DFT results

* B1 Ga7 N8 in Cm, monoclinic: GW (G0W0@r2SCAN) quasiparticle weight at valence top 0.79, quasiparticle weight at conduction bottom 0.82, calculated band gap with spin-orbit coupling 3.69 eV
* Cl4 Cs2 Yb1 in I4/mmm, tetragonal: GW (G0W0@r2SCAN) quasiparticle weight at valence top 0.56, quasiparticle weight at conduction bottom 0.85